2H-WS<sub>2</sub>, Fe<sub>W</sub> defect by DD-RSH-CAM → d<sub>min</sub>(Fe–S), q = -4 2.40 Å, Fe displacement from the ideal lattice site, charge state -4 0.03 Å